* Mo3WSe6Te2, atomically thin sheet: PBE (remark: doubtful: it includes the strain energy of another functional's geometry) energy of mixing from W2Se3Te and Mo2Se3Te as such sheets -2.540 meV/atom